Simulation summary

compound & space group & method & remark & result \\
\hline
lanthanum disilicate (011) covered by silicon carbide (110) (F-43m) & - & r2SCAN+rVV10 with HSE06 band edges & - & valence band lineup (SiC measured from La2Si2O7) 2.39 eV; conduction band lineup (SiC measured from La2Si2O7) -2.33 eV \\
MgTe2O5(001) covered by ZrMo2(110) & - & r2SCAN+rVV10 & - & shortest film–substrate distance 1.96 Å; dipole potential step across the interface 0.757 eV \\
Immm Na2PtO2(001) on P4mm BaTiO3(110) & - & r2SCAN+rVV10 & - & ideal work of separation 0.751 J/m²; shortest film–substrate distance 2.23 Å; dipole potential step across the interface -1.19 eV \\
calcium dicarbide (CaC2) & I4/mmm & r2SCAN+rVV10 & - & r2SCAN+rVV10 work of adhesion Wad with Ag(111) 0.72 J/m²; γ_int with Ag(111) (r²SCAN+rVV10) 1.03 J/m²; r2SCAN+rVV10 wetting ratio with Ag(111) 0.31 \\
tungsten disilicide (101) covered by SmRh(111) & - & r2SCAN+rVV10 & - & ideal work of separation 3.78 J/m²; shortest film–substrate distance 2.31 Å; work function difference (SmRh minus WSi2) -1.42 eV \\
C2/c SnNb2O6(001) on Pmc21 ScAlN2(100) [wurtzite (11-20)] & - & r2SCAN+rVV10 & - & ideal work of separation 2.20 J/m²; shortest film–substrate distance 1.76 Å; dipole potential step across the interface 0.901 eV \\
I4/mmm Ba4As2O(101) on R3m Ga3PO7(11-20) & - & r2SCAN+rVV10 with HSE06 band edges & - & valence band lineup (Ba4As2O measured from Ga3PO7) 3.63 eV; conduction band lineup (Ba4As2O measured from Ga3PO7) -0.704 eV \\
holmium nitride (100) covered by trititanium aluminide (10-10) & - & r2SCAN+rVV10 & this method failed a lab check: work of separation & ideal work of separation 2.26 J/m² \\
AgIn5Se8(001) covered by silver(100) & - & r2SCAN+rVV10 & this method failed a lab check: work of separation & ideal work of separation 0.816 J/m² \\
Pn-3m Cu2O(110) on C2/m BiSe2(100) & - & r2SCAN+rVV10 & - & ideal work of separation 1.32 J/m²; shortest film–substrate distance 2.25 Å; dipole potential step across the interface -0.505 eV \\
platinum(111) in contact with gallium oxide (01−12) (corundum type) & - & r2SCAN+rVV10 & - & interfacial separation 2.02 Å \\
BiGaO3(100) covered by dicalcium stannide (100) & - & r2SCAN+rVV10 with HSE06 band edges & - & valence band lineup (Ca2Sn measured from BiGaO3) 2.84 eV; conduction band lineup (Ca2Sn measured from BiGaO3) 0.274 eV \\